Formula; Space group; System; Theory; Remark; Result; expt.
InGaAl₃As₅; Imm2; -; DFT (r2SCAN); -; mean atomic volume 23.9 Å³ per atom; -
ZrV₂C₂; R3̄m; -; DFT (r2SCAN); -; mean atomic volume 11.8 Å³ per atom; -
La₃NOS₂; C2/m; -; hybrid DFT (HSE06); -; computed band-gap energy 2.93 eV; -
Na₂CdThTe₄; P2/m; -; hybrid DFT (HSE06); -; computed band-gap energy 1.53 eV; -
GeSc₂Se₄; R3m; -; vdW-DF3-opt1; doubtful: the gap is so narrow that the bands may be crossed or inverted; computed minimum direct energy gap 0.761 eV; -
MgScInSi; Pmmm; -; DFT (PBEsol); -; bulk modulus K 72 GPa; -
CrCu3; Fm-3m; -; DFT (r2SCAN); not the ground state; "N(E) within ~0.2 eV of E_F 0.387 states/eV per atom; average Fermi velocity 6.838 10⁵ m/s; spin polarization near E_F -10.23 %; largest atomic spin magnetic moment 3.467 μB"; -
Cd₂ZnSeTe₂; Cmc2₁; -; DFT (PBEsol); -; Θ_D (elastic) 184.5 K; -
alpha-Ti; P63/mmc; -0.5% uniaxial strain along [11-20]; hybrid DFT (HSE06); -; computed band-gap energy 0.00 eV; unstrained Ti (P63/mmc): band gap = 0 eV (a metal, no gap)
MgCu2SiS4; Pmn21; -3.6% biaxial strain in the (010) plane; DFT (PBEsol); without LO-TO splitting; highest Γ-point phonon frequency 532 cm-1; -
RuPt₅; C2/m; -; BEEF-vdW; -; mean atomic volume 15.6 Å³ per atom; -
Cd₃HgZn₂TeSe₅; Cm; -; Stillinger-Weber (force field); -; "isotropic aggregate V_S 2.155 km/s; Θ_D (elastic) 238.4 K"; -
CsRbNa₂S₂; P4mm; -; DFT (PBEsol); -; "c13 18.37 GPa; c33 34.80 GPa; c44 9.90 GPa; Poisson's ratio ν_H in the Hill approximation 0.287; longitudinal wave velocity of the polycrystalline aggregate 3.500 km/s; isotropic aggregate V_S 1.913 km/s"; -
K₂WOCl₅; I4mm; -; MACE-MPA-0 (machine-learned potential); -; frequency of the lowest Γ-point optical mode (negative values denote imaginary frequencies) -26.24 cm-1; -
Mg₃HgTe₄; P4̄3m; -; DFT (r2SCAN); -; heat of formation -0.83 eV atom⁻¹; -
NbSn₂S₂Se₄; P3m1; -; MS-B86bl; doubtful: it includes the strain energy of another functional's geometry; heat of formation -0.40 eV atom⁻¹; -